DFT (r2SCAN) run on CuY₂As₂ (space group P6₃/mmc) finished: lattice constant a = 4.105 Å, lattice constant c = 14.37 Å, crystallographic density D_x = 6.194 g/cm³, average nearest-neighbour interatomic distance = 2.660 Å, minimum interatomic distance = 2.370 Å
rVV10 run on PtTa2S6 (space group C2/m), sheet, 1 layer finished: enthalpy of formation = -0.87 eV atom⁻¹
hybrid DFT (HSE06) run on Al₃Ni₂La (space group P6/mmm), Va_{Al}⁰ defect, 36 atoms per supercell, pure elements as reference (remark: doubtful: it includes the strain energy of another functional's geometry) finished: E_form = 2.37 eV
DFT (LDA) run on MoBiN₃ (space group C2/c) (remark: doubtful: it includes the strain energy of another functional's geometry) finished: enthalpy of formation = -0.29 eV atom⁻¹
HISS run on GaInTe₂, Zn_{In} defect in a sheet, 1 in every 9 substituted finished: calculated widest band gap in the vicinity of the Fermi level = 1.597 eV, maximum atom-resolved spin moment = 0.104 μ_B
DFT-PBEsol run on Pt (space group Fm-3m), Sb_{Pt} defect, 1 in every 27 substituted finished: average DOS within approximately ±0.4 eV of the Fermi level = 1.339 states/eV per atom
HSEsol+SOC run on LaYPS (space group R3m), (11-20) surface, 4.0 Å film (remark: doubtful) finished: average DOS within approximately ±0.2 eV of the Fermi level = 0.496 states/eV per atom
LC-ωPBE run on MgAl2O4 spinel (space group Fd-3m), Hg substituting for Al, 1 in 16 finished: net spin magnetic moment per cell = 1 μ_B, maximum atom-resolved spin moment = 0.259 μ_B
DFT (r2SCAN) run on GaTl₂Cs₃O₆ (space group C2/m) finished: VRH shear modulus G = 29.23 GPa, E_VRH = 79.11 GPa, energy relative to the composition-weighted average of CsTlO₂ and CsGaO₂ in their R-3m forms = 3.947 meV per atom, Hill-averaged Poisson ratio = 0.353, polycrystalline longitudinal sound velocity = 4.045 km s⁻¹, shear sound speed (polycrystalline) = 1.927 km s⁻¹
DFT (r2SCAN) run on Sr2AuIn3 (space group Cm), (010) surface, 4.9 Å film finished: E_surf = 0.75 J m-2
DFT-PBEsol run on Y3Sc5S8 (space group R-3m) finished: average DOS within approximately ±0.4 eV of the Fermi level = 0.496 states/eV per atom
hybrid DFT (HSE06) run on GaNiZr₄ (100) (space group I422), t_film = 10.0 Å finished: average DOS within approximately ±0.2 eV of the Fermi level = 0.849 states/eV per atom